{"formula": "Li₄PmTm₃Se₈", "sg": "R3̄m", "xc": "DFT (r2SCAN)", "mn* parallel to the (001) plane [m0]": 0.44, "electron effective mass along c [m0]": 0.62}
{"formula": "Co₂Ge₃", "sg": "C2/c", "xc": "DFT (r2SCAN)", "average Bader charge of Co [e]": -0.27, "average Bader charge of Ge [e]": 0.18}